Calculated properties

LAK on r2SCAN geometries run on a-Ga2O3, Ga atom (bonded to 4 O; 3.96 Å from the defect) at an O vacancy holding one H (charge -1; as H on metal; the missing O was bonded to 4 Ga; nearest metals Ga at 1.2 Å, Ga at 1.5 Å, Ga at 3.2 Å, Ga at 3.4 Å and Ga at 3.4 Å) (remark: such values missed their lab check; a learned potential made the glass; metals trap two of the electrons, and in HSE06 such forms are almost never as stable as charge +1) finished: ⁷¹Ga quadrupole coupling constant (C_Q) = 13.4 MHz
r2SCAN ΔSCF on r2SCAN+rVV10 geometries run on beta-Si3N4 (0001) (clean surface), Hf atom (bonded to 4 N, and to 3 N of the surface) of intact adsorbed Hf(NMe2)4, at a coverage of 0.67/nm² (remark: its lab check passed, but had no case like this; the surface is metastable, as it has a lower form; partly dissociated, with a bond stretched by over 18%; its calibration, in a metal, may not carry over; less sure, as electrons probably drifted into a level that the hole pulls down; less sure for a transition metal in a compound) finished: Hf 4f7/2 binding energy (referenced to the vacuum level of the adsorbate-free surface, calibrated to one measured line) = 22.11 eV
optB88-vdW//rev-vdW-DF2 run on Al/Sc-terminated Al3Sc(111) with adsorbed CHC (remark: the same calculation in rev-vdW-DF2 missed its lab check) finished: formation energy referenced to gas-phase CH4 and H2 = 2.86 eV
r2SCAN-D4//PBE0-D3(BJ) run on the gas-phase reaction TiI3 → TiI2 + I (remark: not checked against measurements) finished: reaction enthalpy ΔrH at T = 298 K = 298.9 kJ/mol
r2SCAN+rVV10 run on hydroxylated α-quartz SiO2(0001) (9.7 geminal silanols/nm²), etch step (*O)SiCl3 + HF(g) → *OH + SiCl3F(g) (HF breaking the last Si-O back bond; once the site has reacted with 1 HCl), periodic slab with a lateral area of 1.44 nm² finished: computed energy gap Eg of the thin slab with its surface states prior to the reaction = 6.32 eV, computed HOMO–LUMO gap of the thin slab at the transition state, including surface states = 5.97 eV, computed post-step slab gap (thin slab, incl. surface states, free of gaseous products) = 6.24 eV
HSE06 on r2SCAN geometries run on a-InGaZnO4 (cooling rate 270 K/ps), O atom (bonded to 1 In, 2 Ga and 1 Zn; 2.96 Å from the defect) at interstitial H (charge -1; as H on metal; nearest metals Zn at 1.7 Å, In at 2.0 Å, Zn at 2.1 Å, Ga at 2.7 Å and Ga at 3.4 Å) (remark: such values missed their lab check; a learned potential made the glass; usually not the lowest form at this charge) finished: NQCC C_Q for ¹⁷O = -3.44 MHz
hybrid DFT (HSE06) run on N dangling bond (backed by two Si) with added H near the interface of nitrided SiO2 on Si0.75Ge0.25(110) strained to Si, 0.2 angstroms inside the Si0.75Ge0.25 from interface 2 (remark: one site in one model) finished: total spin magnetization in charge state 0 = 0.00 μB
PBEsol on HSE06 geometries run on nitrogen-containing SiO2 on the ±(0001) surfaces of 4H-SiC, interstitial H (charge +1; 4.5 Å into the 4H-SiC from the interface at the Si face (0001) of 4H-SiC; nearest its centre are H at 0.0 Å, C at 1.1 Å and Si at 1.8 Å) in a stack (remark: atoms' shifts narrowly missed their lab check; one small model of the interface) finished: defect-induced C 1s BE shift in the initial-state approximation (one atom, 2.5 Å from the defect center) = 0.58 eV, defect-induced Si 2p BE shift in the initial-state approximation (one atom, 2.5 Å from the defect center) = 0.45 eV, defect-induced Si 2p BE shift in the initial-state approximation (one atom, 2.6 Å from the defect center) = 0.44 eV, defect-induced Si 2p BE shift in the initial-state approximation (one atom, 2.8 Å from the defect center) = 0.39 eV, defect-induced Si 2p BE shift in the initial-state approximation (one atom, 3.0 Å from the defect center) = 1.05 eV, defect-induced C 1s BE shift in the initial-state approximation (one atom, 3.1 Å from the defect center) = 0.37 eV
DFT (r2SCAN) run on amorphous indium-gallium oxide (3:1 In:Ga), O atom (bonded to 2 In and 2 Ga; to 1 In and 2 Ga without the defect; 3.50 Å from the defect) at an O vacancy (charge +2; the missing O was bonded to 1 In and 2 Ga; nearest metals Ga at 2.0 Å, Ga at 2.1 Å, In at 2.2 Å, Ga at 3.2 Å and In at 3.2 Å) (remark: not checked against measurements; a learned potential made the glass; without the cell's charged background, about 0.2 eV higher per unit of positive charge; with the core hole its sign may differ) finished: initial-state chemical shift of the O 1s binding energy from its mean in the defect-free film = 0.54 eV, O 1s BE shift (initial state only, same atom, defective minus pristine) = 0.12 eV
harmonic transition-state theory on RPBE//rev-vdW-DF2 run on SiF2N(CH3)2(ads) → SiFN(CH3)2(ads) + F(ads) on Si-terminated RhSi(011) (MnP type, axes b < a < c) finished: log₁₀ of the forward rate constant kf (s⁻¹) at 200 °C = 5.7, log₁₀ of the forward rate constant kf (s⁻¹) at 300 °C = 6.9, log₁₀ of the forward rate constant kf (s⁻¹) at 400 °C = 7.8, common logarithm of the rate constant of the back reaction in s⁻¹ per site, at 300 °C and unit coverages = 5.3
ωB97M-V//ωB97X-D3(BJ) run on the gas-phase dissociation LaCp3⁺ → LaCp2 + Cp⁺ (remark: not checked against measurements) finished: dissociation energy at 0 K = 5.22 eV
r2SCAN-D4//ωB97X-D3(BJ) run on polar dissociation of an isolated Ir(CO)2(NO) molecule to Ir(CO)(NO)⁻ and CO⁺ by electron impact (remark: not checked against measurements) finished: 0 K thermochemical limit for the reaction = 14.02 eV